Computed values

Compound  Space group  System  Method  Remark  Conduction-band effective mass [m_0]
Cs2Cu2SSe  Amm2  -  HSE12s  -  0.45
CsLiCu2Br4  I222  -  r2SCAN  -  0.56
BiSbIn2O6  R3  -  r2SCAN  -  0.89
ScTlGeCl6  P312  -  vdW-DF3-opt2  doubtful  3.36
Pt2SSe2Te  P21  sheet, 1 layer  r2SCAN+rVV10  doubtful  0.65
barium tin telluride Ba2SnTe3  C2/c  -  PBEsol  doubtful  0.24
Ti4N4SO  Cm  -  r2SCAN  -  1.02
Ag2ZnSiO4  I-4  -  LDA  -  0.29
MgAg2SiS4  Fmm2  -  HLE17  -  0.32
Tl3OAt  P63/mmc  -  r2SCAN+D4  -  0.23
magnesium lead sulfide MgPb2S3  P-3m1  -  r2SCAN  -  0.30
Nb3TeCl7  P-3m1  2D sheet, 1-layer  HSE06+D3(BJ)  -  2.15
gallium aluminum telluride GaAlTe3  Cc  -  LDA  -  0.21
MoSSe  R3m  2D sheet, 1-layer  optB88-vdW  -  0.53
LiZr2N3  P-3m1  -  PBEsol  doubtful: it relaxed to a cell whose proportions differ from the given one's by over 8%  0.68
Cs2PoAt6  Fm-3m  -  TASK  -  0.29
Al3InPAsSb2  Amm2  -  PBEsol  -  0.15
nickel vanadium fluoride NiV2F12  P-1  -  r2SCAN  doubtful  6.74
strontium lanthanum silver selenide SrLaAgSe3  P21/m  -  HISS+SOC  -  0.46
H4NI  P4/nmm  -  LDA  -  0.28
AgAuAsPO4  Pm  -  r2SCAN+D3(BJ)  doubtful  0.88
ZnAlGaSiAs4  I-4  -  r2SCAN  doubtful: two programs disagree under PBEsol  0.35
K3NbO2S2  Fmm2  -  r2SCAN  -  1.27
Ca8Bi3AsO2  Amm2  -  SCAN  -  0.24
TlAsS2  P-1  2D sheet, 1-layer  rev-vdW-DF2  -  0.74
In2Te4S  C2/m  -  r2SCAN+D3(BJ)  -  0.19
Ge2SnF8  C2/m  2D sheet, 3-layer-thick film  rVV10  -  0.98
hafnium iron germanide HfFe4Ge6  I-42m  -  r2SCAN  -  0.98
ZrHf2Se3S3  Cm  -  r2SCAN+D3(BJ)  doubtful  0.58
Al3InSe10  P1  -  rev-vdW-DF2  -  0.40
cesium potassium sodium iodide Cs2KNa3I6  Cm  -  SOGGA  -  0.31
strontium zinc fluoride SrZn2F6  P-31m  -  r2SCAN  -  0.53